An O atom (bonded to 2 Ga and 1 Zn; 2.52 Å from the defect) at an O vacancy holding one H (charge -1; as H on metal; the missing O was bonded to 2 Ga and 2 Zn; nearest metals Zn at 2.0 Å, Ga at 2.0 Å, Zn at 2.0 Å, Ga at 2.4 Å and Zn at 3.3 Å) in amorphous-phase InGaZnO4 was studied in r2SCAN meta-GGA (remark: such values missed their lab check; a learned potential made the glass; metals trap two of the electrons, and in HSE06 such forms are almost never as stable as charge +1), where its quadrupole coupling C_Q of ¹⁷O equals 3.50 MHz and its field-gradient asymmetry η equals 0.37.